formula  case  method  remark  log10 of the equilibrium fractional coverage by the intact molecule at 250 °C, ignoring reactions
amorphous SiO2 with 4.1 OH per nm²  tricarbonyl(cycloheptatriene)molybdenum adsorbed on a full inhibitor layer of (dimethylamino)trimethylsilane (bound by SiMe3(NMe2) + H* → SiC3H9* + C2H7N; 2.8 per nm²), less one molecule per cell,, 1.45 nm² cell, gas at 10 Pa  transition-state theory on ωB97M-V//r2SCAN+rVV10  not checked against measurements; one patch of a glass that a learned potential made; the slab has a lower form; with estimated vibrations  -7.0